Q: What does DFT-HSE06 give for As-vacancy defect near the interface between Al₂O₃ and In₀.₅Ga₀.₅As(110) (9.1 Å into the In0.5Ga0.5As from interface 2, the lower (110) face of In0.5Ga0.5As against Al2O3, at a site bonded to 2 Ga + 2 In) (remark: one site in one model; this method missed its lab check)?
A: The a_iso (115In, atom with the most spin, q = -2) is 2019.2 MHz.